First-principles data

Calculations on B3 zinc monoxide (at 5 GPa) with GGA-PBEsol yield an elastic constant C44 of 57.86 GPa, a VRH Poisson's ratio of 0.405, a longitudinal sound velocity vl (polycrystalline) of 6.020 km/s, a polycrystalline transverse sound velocity of 2.407 km/s and an elastic Debye temperature θD of 360.6 K. As measured, ZnO (P63mc) at ambient pressure has a longitudinal speed of sound of 6.37 km/s (303 K) and a Debye temperature of 419 K (298 K, from elastic constants, sound velocities). As measured, ZnO (wurtzite, P63mc) at ambient pressure has a Poisson's ratio of 0.357 (single crystal, 293 K, Hill average from single-crystal constants, ultrasonic pulse). As measured, ZnO (zincite, P63mc) at ambient pressure has a transverse speed of sound of 2.803 km/s (polycrystal, 298 K, 99% dense, ultrasonic interferometry).

Calculations on hcp titanium (-3.6% biaxial strain in the (0001) plane) with r2SCAN meta-GGA yield a product of resistivity and electron mean free path along the c direction of 10.31 10⁻¹⁶ Ω m², an E_strain of 32.00 meV atom⁻¹ and an average of the two in-plane principal stresses (tension taken as positive) of -8.559 GPa.